First-principles data

Calculations on the (10-10) facet of hexagonal CaGeSr [P-62m, hexagonal] (6.9-Å-thick slab) with DFT-PBEsol yield an electron work function of 2.52 eV.
Calculations on the (11-20) facet of hexagonal GeIrTi [P-6m2, hexagonal] (6.4-Å-thick slab) with DFT-PBEsol yield an electron work function of 4.52 eV.
With DFT-PBEsol, we obtain for the (001) facet of tetragonal LiN2U [I4_1/amd, tetragonal] (11.0-Å-thick slab) an electron work function of 1.81 eV.
Calculations on the (010) facet of orthorhombic Au2BaMg5 [Immm, orthorhombic] (12.4-Å-thick slab) with DFT (LDA) yield an electron work function of 2.59 eV.
With HISS, we obtain for a slab cut parallel to the (100) plane of Ge2MnRhSr (≈8 Å thick, Mn → Ti substitution at the outermost Mn sites) (remark: doubtful) an electron work function of 3.73 eV.
With DFT-PBEsol, we obtain for the (11-20) facet of trigonal AlAs2B3P2 [P3m1, trigonal] (5.1-Å-thick slab) an electron work function of 5.32 eV.
Calculations on the (100) facet of tetragonal Ag2RuV [P4/nmm, tetragonal] (8.8-Å-thick slab) with DFT-HSE06 yield an electron work function of 4.19 eV.
With HSE03, we obtain for the (001) facet of orthorhombic CoNi [Pnma, orthorhombic] (9.9-Å-thick slab) (remark: doubtful) an electron work function of 4.31 eV.
With DFT-PBEsol, we obtain for a (110) film of Ca2YZn3 (about 8 Å thick, with Sr for the outermost Ca) an electron work function of 3.10 eV.
With HISS, we obtain for the (101) facet of tetragonal Fe8Si [I4/mmm, tetragonal] (12.5-Å-thick slab) (remark: doubtful) an electron work function of 3.87 eV.
With r2SCAN+SOC, we obtain for the (10-11) facet of rhombohedral Al2HfSc4 [R-3m, rhombohedral] (12.3-Å-thick slab) an electron work function of 3.31 eV.
With DFT-HSE06, we obtain for the (110) facet of cubic AlCuPt [F-43m, cubic] (6.1-Å-thick slab) an electron work function of 4.45 eV.
Calculations on the (001) facet of cubic PoY [Fm-3m, cubic] (6.2-Å-thick slab) with TM yield an electron work function of 3.36 eV.
Calculations on the (010) facet of monoclinic In2Mg [Cm, monoclinic] (10.0-Å-thick slab) with DFT-PBEsol yield an electron work function of 3.73 eV.
Calculations on a slab cut parallel to the (110) plane of Ag2InY (≈10 Å thick, Ag → Au substitution at the outermost Ag sites) with DFT-r2SCAN yield an electron work function of 3.82 eV.
Calculations on the (100) facet of tetragonal BiLaY [I4/mmm, tetragonal] (8.9-Å-thick slab) with r2SCAN+SOC yield an electron work function of 3.07 eV.